Formula, Symmetry, Functional, Bulk modulus B [GPa]
La2Rh2In intermetallic, "P4/mbm, No. 127", r²SCAN, 86
W2O2(PO4)(P2O7), P-1, r²SCAN+U, 46
Sc12Cu6Ag intermetallic, "Im-3, No. 204", r²SCAN, 76
Y3ZrNi8 intermetallic, "R3m, No. 160", r²SCAN, 140
MgCd7O8, P3m1, r²SCAN, 106
TiNb2Bi intermetallic, "Cmcm, No. 63", r²SCAN, 111
silver zinc indium sulfide AgZnIn10S16, "P-4m2, No. 115", r²SCAN, 69
ScTi3Fe8 intermetallic, "R3m, No. 160", r²SCAN, 137
MgAu5Zn intermetallic, "P4/mmm, No. 123", r²SCAN, 120
CuYSrTe2S, "Cmcm, No. 63", r²SCAN+rVV10, 53
SrBr2·6H2O, "P321, No. 150", r²SCAN+rVV10, 24
Mg4Pt2In3 intermetallic, "C2/m, No. 12", r²SCAN, 71